Computed values

| crystal | case | theory | remark | result |
|---|---|---|---|---|
| the reaction NiCp(NO)* → Ni(Cp)* + NO* on Ni/Si-terminated NiSi(111) precovered with 5.2 Cl per nm² | 1.16 nm² cell | rev-vdW-DF2 | the layer rearranges into a higher form than its reference, and a lower one may exist; the search may have missed a lower arrangement of the layer | Ni-N separation at the saddle point for the dissociating bond 2.87 Å; ν_imag of the transition state (magnitude, slab frozen) 53 cm⁻¹; q_Bader(ads) at the TS -2.02 e; ZPE correction to the forward barrier -0.01 eV |
| A-type La2O3 | Sr–F defect pair (Sr_La–F_O), charge +1, spin 1/2, on the O site with 6 La at a mean 2.73 Å, about C1 symmetry, nucleus: La with 7 O at 2.31 to 2.81 Å, 2.81 Å from the atom with the most spin | HSE06 hybrid DFT | a lower, rearranged state exists | local spin population from Voronoi analysis -0.001 electrons; integrated p spin density inside the atomic PAW sphere 0.002 electrons; integrated d spin density inside the atomic PAW sphere -0.003 electrons; f-electron spin density integrated over the atomic PAW sphere 0.001 electrons |
| m-ZrO2 | Tc substituting for Zr (Tc_Zr), charge state -1, total spin 1, approximate point group C1 | r2SCAN on HSE06 geometries | - | sum of O atomic spin populations 0.30 electrons; sum of Tc atomic spin populations 1.68 electrons; sum of Zr atomic spin populations 0.02 electrons |
| tetragonal rutile SnO2 | native O interstitial (O_i), total magnetic moment 1 μB for q = +1 and 0 μB for q = 0 | r2SCAN + one-dimensional multiphonon theory with HSE06 coupling | one charge would lose its carrier to a band; from an extrapolated curve; other routes probably dominate; such values missed their lab check badly, and real capture can be far faster | σp (direct multiphonon, 300 K, q = 0) 2e-24 cm² |
| ScF3 (100) facet at its site of sixfold coordination | reaction Sc* + 3 F* + 3 HCOOH(g) → Sc vacancy + Sc(HCOO)3(g) + 3 HF(g) at a top Sc atom (originally bonded to 6 F), surface unit cell of 1.62 nm² | ωB97M-V//r2SCAN+rVV10 | r2SCAN+rVV10 missed its lab check on which materials etch; includes a rearrangement of the surface; the vacancy's form may be peculiar to r2SCAN+rVV10 | net reaction energy per atom removed 4.17 eV |
| a single Mn adatom on bare ZrN(100) | - | transition-state theory on RPBE with r2SCAN+rVV10's prefactor | the same calculation in r2SCAN+rVV10 missed its lab check on barriers; the program warned about an electronic state | site-to-site jump frequency per path along the easiest direction at 25 °C 84000 s⁻¹; site-to-site jump frequency per path along the easiest direction at 100 °C 3e+06 s⁻¹; site-to-site jump frequency per path along the easiest direction at 250 °C 1.8e+08 s⁻¹; site-to-site jump frequency per path along the easiest direction at 400 °C 1.7e+09 s⁻¹ |
| dimerized Si0.5Ge0.5(100)-(2×1) with all dimer atoms singly capped by hydrogen | etch step (*Ge)(*Si)(*SiH)GeH + HF(g) → (*Si)(*SiH)GeHF + *GeH (HF breaking the Ge-Ge back bond), initial d(Ge–H) = 1.54 Å, d(Ge–Si) = 2.40 and 2.46 Å, d(Ge–Ge) = 2.44 Å at the reacting Ge, cleaved bond 2.44 Å, cell area 1.22 nm² | transition-state theory on RPBE//r2SCAN+rVV10 | r2SCAN+rVV10 missed its lab check on barriers; one random arrangement of the alloy | log10(r/s⁻¹) for barrier crossing per vacant site from the gas at 1 Torr and 25 °C -25.2; log10(r/s⁻¹) for barrier crossing per vacant site from the gas at 1 Torr and 250 °C -13.0; log10(r/s⁻¹) for barrier crossing per vacant site from the gas at 1 Torr and 600 °C -6.5 |
| Cr monomer at an A step (square microfacet) on Au(111) | - | RPBE | the same calculation in r2SCAN+rVV10 missed its lab check on metal adatoms | adsorption energy at the step foot, relative to the free atom (negative = bound) -2.686 eV |
| gas-phase reaction SiH2Cl2 + CH3SH → SiHCl2SCH3 + H2 | - | PBE0-D3(BJ)//ωB97X-D3(BJ) | the same calculation in ωB97M-V missed its lab check on activation energies | activation enthalpy at 298 K relative to the separated reactants on the singlet surface 149.9 kJ mol⁻¹ |
| La- and V-codoped o-ZrO2 (Pca2₁), La at 3.12% and V at 3.12% of the cation sublattice | relaxed lattice parameters and positions (zero stress), one Zr30LaVO64 SQS, no configurational averaging | r2SCAN+rVV10 | - | average clamped static dielectric constant 28.4; ε11^S (static, a = long axis) 23.1; constant-strain static dielectric constant, b-axis component 30.9; static dielectric constant along the polar c axis at fixed strain 31.3 |
| gas-phase reaction of Al(CH3CH(CH3)O)(CH3)(OH) with H2O to form Al(CH3CH(CH3)O)(OH)2 and CH4 | - | transition-state theory with Eckart tunneling on ωB97M-V//ωB97X-D3(BJ) | this method missed its lab check on rates | log₁₀ of the rate coefficient in cm³ molecule⁻¹ s⁻¹ at 100 °C in the high-pressure limit -14.1; log₁₀ of the rate coefficient in cm³ molecule⁻¹ s⁻¹ at 200 °C in the high-pressure limit -14.0; log₁₀ of the rate coefficient in cm³ molecule⁻¹ s⁻¹ at 300 °C in the high-pressure limit -13.9; log₁₀ of the rate coefficient in cm³ molecule⁻¹ s⁻¹ at 400 °C in the high-pressure limit -13.8 |
| glassy ZrF4 | reaction Zr(OCH3)2* + F* + Si(CH3)3(OCH3)(g) → Zr(OCH3)3* + SiF(CH3)3(g) at a top Zr atom (originally bonded to 6 F), surface unit cell of 1.39 nm² | HSE06-D3(BJ)//r2SCAN+rVV10 | not checked against measurements; a state may be metastable; one site of one small amorphous model | ΔE of ligand uptake -0.21 eV |